Calculated properties

| formula | symmetry | case | theory | remark | result | observed |
|---|---|---|---|---|---|---|
| BaZrO3 (barium zirconium oxide) | I4/mcm, No. 140 | under +2.25% shear between [100] and [001] | evGW@r2SCAN | - | energy at which optical absorption first reaches 10 per micrometre 6.033 eV; reflectance R at λ = 589 nm 12.34 %; index of refraction n for 589 nm light 2.083; extinction coefficient k at 589 nm 0.000; index of refraction n for 193 nm light 2.750; extinction coefficient k at 193 nm 0.308 | - |
| Sr2WAgO6 | C2/m | +1.2% uniaxial strain along [001] | PET-MAD-S 1.6 (machine-learned potential) | - | cell volume per atom 13.7 Å³/atom | - |
| Ba2SnO2Se2 | P21/m, No. 11 | - | DFT (PBEsol) | - | cell volume per atom 23.9 Å³/atom | - |
| intermetallic Ta5Pb | Cmmm, No. 65 | - | HSEsol | - | mean density of states in a window of roughly ±0.2 eV centred on E_F 0.488 states/eV per atom | - |
| intermetallic PdCu4Mg3Zn | Fmm2, No. 42 | - | PET-MAD-S 1.6 (machine-learned potential) | - | formation enthalpy -0.17 eV atom⁻¹ | - |
| intermetallic Cr3Mo5 | Im-3m, No. 229 | - | r2SCAN meta-GGA | - | theoretical density 9.340 g/cm³; avg. NN distance r_NN 2.638 Å; unit-cell edge length a 6.092 Å; ⟨d_NN⟩ (Cr site, 8-fold coordination) 2.638 Å | - |
| Al6TeO12 | R-3, No. 148 | - | DFT (PBEsol) | - | formation enthalpy -2.62 eV atom⁻¹ | - |
| 1T-VTe2 | - | FM | rev-vdW-DF2 | - | mean density of states in a window of roughly ±0.4 eV centred on E_F 0.856 states/eV per atom; electron spin polarization in an energy window around E_F 21.65 %; maximum site-projected spin moment 0.787 Bohr magnetons | - |
| V2Te | C2/m | - | DFT (PBEsol) | - | average distance from the V site to its first coordination shell 2.790 Å | - |
| SrCd2As2 (strontium cadmium arsenide) | P-3m1, No. 164 | - | DFT (PBEsol) | - | C33 85.03 GPa; C44 26.89 GPa; Poisson's ratio (Hill) 0.257; longitudinal wave speed c_L in a polycrystal 3.938 km/s; polycrystalline shear wave velocity 2.252 km/s; θ_D from the mean sound velocity 254.6 K | - |
| intermetallic VAu3 | Pm-3m, No. 221 | - | r2SCAN meta-GGA | - | maximum site-projected spin moment 2.863 Bohr magnetons | - |
| ordered MgW0.5Mo0.5 | P4mm, No. 99 | - | SCAN | doubtful: it includes the strain energy of another functional's geometry | formation enthalpy 0.27 eV atom⁻¹ | - |
| Al7P5As2 | R3m, No. 160 | - | MACE-MPA-0 (machine-learned potential) | - | lowest zone-center optical phonon frequency (negative if imaginary) 49.22 1/cm | - |
| KBaAs (potassium barium arsenide) | F-43m, No. 216 | cell parameters taken from KBaSb | DFT (PBEsol) | - | CBM effective mass 0.20 m_e | - |
| Np2Pt2Tl | P4/mbm | - | DFT (PBEsol) | not the ground state | theoretical density 16.47 g/cm³; avg. NN distance r_NN 2.871 Å; unit-cell edge length a 7.758 Å; cell length c 3.580 Å; ⟨d_NN⟩ (Tl site, 4-fold coordination) 3.042 Å | - |
| V2IrNi2Si4 | P3m1 | - | DFT (PBEsol) | - | formation enthalpy -0.27 eV atom⁻¹ | - |
| hcp Fe | P63/mmc, No. 194 | ++− spin pattern | DFT (PBEsol) | doubtful | maximum site-projected spin moment 0.000 Bohr magnetons | Fe (γ (fcc)): ordered moment 0.7 μB (for Fe, precipitates in fcc copper, 1.5-4.6 K, neutron diffraction) |
| Li2US3 | C2/m | - | PBEsol+U | - | maximum site-projected spin moment 2.164 Bohr magnetons | - |
| Co3Si (cobalt silicide) | P63/mmc, No. 194 | uniaxial [0001] strain of +1% | r2SCAN meta-GGA | - | mean density of states in a window of roughly ±0.2 eV centred on E_F 0.910 states/eV per atom; E_strain 1.477 meV per atom; uniaxial stress σ (positive in tension) 4.521 GPa | - |
| 36H-SiC | P3m1 | +4.5% uniaxial strain along [0001] | HSE06 hybrid DFT | - | calculated VBM–CBM gap 2.55 eV | unstrained SiC (phase not stated): band gap 3.2 eV |
| Sr3TiSnO7 | I4mm | - | HSEsol | - | cell volume per atom 13.2 Å³/atom | - |
| SrTa2V2O11 (strontium tantalum vanadium oxide) | Cm, No. 8 | - | mTASK | - | harmonic mean of the directional hole effective masses 2.493 m_e | - |
| NaLiBeGeSe4 | I-4, No. 82 | uniaxial [001] strain of +0.5% | revTPSS | - | harmonic mean of the directional hole effective masses 0.657 m_e; E_strain 0.007 meV per atom; uniaxial stress σ (positive in tension) 0.062 GPa | - |
| Sb2STe2 | Cm, No. 8 | at 3 GPa | r2SCAN+D3(BJ) | - | cell volume per atom 27.3 Å³/atom | - |